DFT results

Formula & Space group & System & Method & Remark & Result & measured \\
\hline
Zr2Zn3 & P4/mbm & (100) surface, 6.5 Å film & MACE-MPA-0 (machine-learned potential) & - & surface energy 1.6 J/m² & - \\
orthorhombic ScIn$_3$GaN$_5$ & Imm2 & - & vdW-DF2 & - & hole mass (harmonic mean over directions) 0.633 m_e & - \\
monoclinic Tl$_5$Br$_3$I$_2$ & C2/m & - & TASK & - & calculated widest gap near the Fermi level 3.827 eV; calculated gap between filled and empty levels 3.827 eV & - \\
monoclinic Ta$_6$Nb$_5$ (001) & C2/m & t$_{film}$ = 18.5 Å & vdW-DF3-opt1 & doubtful: it includes the strain energy of another functional's geometry & surface energy 2.8 J/m² & - \\
La3ScPd12 & P4/mmm & neutral Pd vacancy (site 5 of 5), 32-atom cell & r2SCAN & - & mean outward shift of the defect site's first shell of neighbours -0.027 Å; largest shift of a host atom 0.114 Å & - \\
tetragonal Pd$_4$Cu$_5$ (110) & I4/mmm & t$_{film}$ = 11.3 Å & r²SCAN+rVV10 & - & calculated band gap 0.0 eV & - \\
rhombohedral La$_4$Ga$_2$Al (10-11) & R-3m & t$_{film}$ = 8.8 Å & r2SCAN & - & density of states within about 0.2 eV of the Fermi level 0.720 states/eV per atom & - \\
tetragonal CrZn$_4$ (110) & I4/m & t$_{film}$ = 12.6 Å & PBEsol & - & work function 4.1 eV & - \\
orthorhombic Sn$_3$Ge$_2$ & Imm2 & - & HSE06 & - & calculated band gap 0.0 eV & - \\
Ti5InBi2 & C2/c & neutral Bi vacancy, 32-atom cell & r2SCAN & - & mean outward shift of the defect site's first shell of neighbours -0.391 Å; largest shift of a host atom 2.361 Å & - \\
orthorhombic Ag$_2$S$_3$ (100) & Fdd2 & t$_{film}$ = 15.0 Å & mBEEF & - & ionization energy 5.7 eV & - \\
monoclinic Sb$_2$S$_2$Se & C2/m & $\mathrm{As_{S}}$ center (3-fold site), 1 in every 12 substituted & rVV10 & - & substitution energy 1.3 eV & - \\
orthorhombic BaSrGa$_6$AlIn & Imm2 & - & r2SCAN & - & volume 23 Å³ per atom & - \\
cubic Sc$_3$AlN$_4$ & P-43m & - & LDA & - & shear modulus (Hill average) 51.01 GPa; Young's modulus (Hill average) 138.8 GPa; energy of mixing from AlN and ScN in the F-43m structure 75.84 meV/atom; Poisson's ratio (Hill average) 0.360; longitudinal speed of sound in a polycrystal 8.163 km/s; transverse speed of sound in a polycrystal 3.814 km/s & - \\
YRhZn & - & (10-10) film, about 12 Å thick (on the ordered crystal's own axes) & BEEF-vdW & - & density of states within about 0.2 eV of the Fermi level 0.417 states/eV per atom & - \\
hexagonal Mg$_3$Y$_3$CuGe$_2$ (10-10) & P-62m & t$_{film}$ = 6.2 Å & PBEsol & - & surface energy 1.4 J/m² & - \\
rhombohedral MnCr$_2$GeSe$_6$ & R3 & neutral $\mathrm{Xe_{i}}$ center, 30-atom supercell, elemental reference states & optB88-vdW & doubtful: it includes the strain energy of another functional's geometry & formation energy 4.4 eV & - \\
FeP$_4$ & - & (110) thin film, film thickness ~9 Å & HSE06 & - & electron affinity 4.3 eV & - \\
tetragonal CaRhN (110) & P4/mmm & t$_{film}$ = 5.0 Å & PET-MAD-S 1.6 (machine-learned potential) & - & surface energy 0.8 J/m² & - \\
orthorhombic Ca$_2$MgPt$_4$Ge$_3$ & C222 & $\mathrm{Cu_{Pt}}$ center (site 2 of 3), 1 in every 12 substituted & r2SCAN & doubtful: the cells may differ in a second way, such as a distortion that only some of them made, so their differences needn't come from the stated change & density of states within about 0.4 eV of the Fermi level 0.470 states/eV per atom & - \\
half-Heusler TiRhSb (110) & - & t$_{film}$ = 4.3 Å & r²SCAN+D3(BJ)-ATM & - & surface energy 1.8 J/m² & - \\
tetragonal CsLiCdTe$_2$ & I-4m2 & - & MS2 & - & hole mass (harmonic mean over directions) 0.521 m_e & - \\
monoclinic Mg$_3$ZnO$_4$ & C2/m & $\mathrm{In_{Mg}}$ center (site 3 of 3), 1 in every 12 substituted & r2SCAN & - & lattice constant a 18.24 Å; lattice constant b 3.514 Å; lattice constant c 6.066 Å; mean distance from the doped site to its 5 nearest neighbours 2.147 Å; change in volume per atom 3.481 % & - \\
trigonal Y$_4$Ag$_4$TeSe$_7$ & P3m1 & - & r2SCAN & - & volume 25 Å³ per atom & - \\
B1 PbSe & - & - & WC & - & calculated widest gap near the Fermi level 0.393 eV; calculated gap between filled and empty levels 0.393 eV & band gap = 0.26 eV (rocksalt, direct) \\
orthorhombic Pd$_7$SnP$_2$ & Fmmm & $\mathrm{Au_{Pd}}$ center (12-fold site), 1 in every 21 substituted & SevenNet-l3i5 (machine-learned potential) & - & substitution energy 0.7 eV & - \\
monoclinic ZrTiI$_4$ & Cm & isolated sheet, number of layers: 1 & TM & - & ionization energy 4.2 eV & - \\
rhombohedral Ta$_2$AlC & R3m & - & r2SCAN & - & density of states within about 0.2 eV of the Fermi level 0.305 states/eV per atom; mean Fermi velocity 6.085 10⁵ m/s & - \\
tetragonal Au$_4$GaSnSb$_2$ (100) & I4/mmm & t$_{film}$ = 11.2 Å & HSE06 & - & calculated band gap 0.0 eV & - \\
monoclinic Y$_2$TeSe$_2$ & C2/m & - & HSE06 & - & density 4.973 g/cm³; mean distance to the nearest neighbour 2.885 Å; lattice constant a 7.344 Å; lattice constant b 12.39 Å; lattice constant c 7.353 Å; β of the conventional cell 112.4 ° & - \\
tetragonal CaCu$_4$Zn$_4$ (100) & I4/m & t$_{film}$ = 8.2 Å & HSE03 & - & density of states within about 0.2 eV of the Fermi level 0.307 states/eV per atom & - \\
YRu2Ga2C & P4/mmm & Fe substituting for Ru, 1 in 8 & r²SCAN+rVV10 & - & substitution energy 0.8 eV & - \\